Calculated properties

formula & symmetry & method & number of 3d electrons per titanium atom in filled states & normalized first moment of the occupied Ti 3d projected density of states about E$_{F}$ [eV] & number of 5d electrons per osmium atom in filled states & normalized first moment of the occupied Os 5d projected density of states about E$_{F}$ [eV] & number of 3p electrons per aluminum atom in filled states & normalized first moment of the occupied Al 3p projected density of states about E$_{F}$ [eV] \\
\hline
Ti$_{6}$Os$_{7}$Al$_{16}$ & Fm$\bar{3}$m & r2SCAN meta-GGA & 2.9 & -1.63 & 7.4 & -2.83 & 2.2 & -3.88 \\